Calculated properties

Within PBE+D3(BJ), Ca3Ag3As2P (space group P-62m) (remark: doubtful: it includes the strain energy of another functional's geometry) is found to have an energy relative to the composition-weighted average of CaAgAs and CaAgP in their P-62m forms of 5.106 meV atom⁻¹.